Simulation summary

TiAs₂ (titanium diarsenide) (space group Pnnm) | r2SCAN | bulk modulus: 113 GPa